DFT results

monoclinic ZrO2 [P2_1/c], oxygen vacancy defect neighboring chlorine incorporated on the oxygen sublattice, charge -2, spin 1/2, on the O site with 4 Zr at a mean 2.21 Å and the O site with 3 Zr at a mean 2.09 Å, about C1 symmetry, nucleus: Zr with 5 O at 2.13 to 2.45 Å and 1 Cl at 2.41 Å, 3.19 Å from the atom with the most spin; r²SCAN on HSE06 geometries (remark: not checked against measurements); quadrupole interaction constant eQV_zz/h for zirconium-91 17.0 MHz
HfZrO4 [Pc], oxygen vacancy defect neighboring aluminum incorporated on the hafnium sublattice, polar orthorhombic phase, Hf and Zr in alternate (001) planes, charge +2, spin 1/2, on the O site with 2 Hf and 2 Zr at a mean 2.19 Å, about C1 symmetry, nucleus: Zr with 7 O at 2.01 to 2.36 Å, 2.36 Å from the atom with the most spin; DD-PBE0 on HSE06 geometries; quadrupole interaction constant eQV_zz/h for zirconium-91 -46.4 MHz; Voronoi atomic spin population ρ -0.006 electrons